First-principles data

silicon [Fd3̄m, cubic], [211] tensile deformation with full transverse and shear relaxation by r2SCAN meta-GGA (remark: on a k-mesh that may miss the band edges) -> calculated band-gap energy at 0% tensile elongation 0.80 eV, calculated band-gap energy at 1% tensile elongation 0.74 eV, calculated band-gap energy at 2.5% tensile elongation 0.64 eV, calculated band-gap energy at 5% tensile elongation 0.45 eV, calculated band-gap energy at 7.5% tensile elongation 0.26 eV, calculated band-gap energy at 10% tensile elongation 0.06 eV